Computed values

r2SCAN run on PtTi7C5 [Cm, monoclinic], far pair finished: near-Fermi-level density of states (DOS, window half-width ≈ 0.4 eV) = 0.523 states/eV per atom, pair interaction energy (negative = attractive) = 1.058 eV
PBEsol run on InTi4MgC2 [P-6m2, hexagonal], neutral In_{Mg} center, 32-atom cell finished: near-Fermi-level density of states (DOS, window half-width ≈ 0.4 eV) = 0.568 states/eV per atom
HSE12s run on Sc2CoAl3 [P63/mmc], neutral Sc vacancy, 36-atom cell finished: near-Fermi-level density of states (DOS, window half-width ≈ 0.4 eV) = 0.383 states/eV per atom
r2SCAN run on face-centered cubic cobalt metal, Hf_{Co} center, 12.5% Hf finished: near-Fermi-level density of states (DOS, window half-width ≈ 0.4 eV) = 0.590 states/eV per atom, DOS spin polarization near E_F = -64.80 %, cell spin magnetic moment = 10.61 μB, highest spin magnetic moment among all atomic sites = 2.037 μB
PBEsol run on Al5N4As [Cm, monoclinic], neutral v_{Al} center (next to 4 N), 30-atom cell finished: near-Fermi-level density of states (DOS, window half-width ≈ 0.4 eV) = 0.181 states/eV per atom
r2SCAN run on CuPd6Nb [P4/mmm, tetragonal], neutral v_{Pd} center (next to 4 Nb and 8 Pd), 32-atom cell finished: near-Fermi-level density of states (DOS, window half-width ≈ 0.4 eV) = 0.671 states/eV per atom
r2SCAN run on CuCo3La2As4 [P-4m2, tetragonal] finished: near-Fermi-level density of states (DOS, window half-width ≈ 0.4 eV) = 0.397 states/eV per atom, DOS spin polarization near E_F = -5.62 %, highest spin magnetic moment among all atomic sites = 1.691 μB
r2SCAN run on InTi3N2 [P63/mmc, hexagonal], neutral v_{Ti} center (6-fold site), 48-atom cell finished: near-Fermi-level density of states (DOS, window half-width ≈ 0.4 eV) = 0.492 states/eV per atom
PBEsol run on PdRuP [F-43m, cubic] finished: near-Fermi-level density of states (DOS, window half-width ≈ 0.4 eV) = 0.435 states/eV per atom
PBEsol run on TiCrC [R3m], neutral C vacancy, 36-atom cell finished: near-Fermi-level density of states (DOS, window half-width ≈ 0.4 eV) = 0.840 states/eV per atom
rVV10 run on GaGeSb [P-3m1, trigonal], neutral v_{Sb} center, 24-atom cell finished: near-Fermi-level density of states (DOS, window half-width ≈ 0.4 eV) = 0.171 states/eV per atom
r2SCAN run on Pd2B [Pnnm, orthorhombic], Ge_{Pd} center, 1 in 16 finished: near-Fermi-level density of states (DOS, window half-width ≈ 0.4 eV) = 0.246 states/eV per atom
WC run on Al5GaSrBa4 [P-6m2, hexagonal], neutral v_{Al} center (3-fold site), 33-atom cell finished: near-Fermi-level density of states (DOS, window half-width ≈ 0.4 eV) = 0.663 states/eV per atom
PBEsol run on Ga8AsP3Sb4 [C2/m, monoclinic] finished: near-Fermi-level density of states (DOS, window half-width ≈ 0.4 eV) = 0.403 states/eV per atom, excess enthalpy over a mechanical mixture of C2/m Ga2PSb and C2/m Ga2AsSb = 3.348 meV atom⁻¹
HSE06 run on Hf4CN3 [C2/m, monoclinic] finished: near-Fermi-level density of states (DOS, window half-width ≈ 0.4 eV) = 0.224 states/eV per atom
PBEsol run on NiCoRu [I4mm, tetragonal] finished: near-Fermi-level density of states (DOS, window half-width ≈ 0.4 eV) = 1.452 states/eV per atom, DOS spin polarization near E_F = -8.17 %, highest spin magnetic moment among all atomic sites = 0.894 μB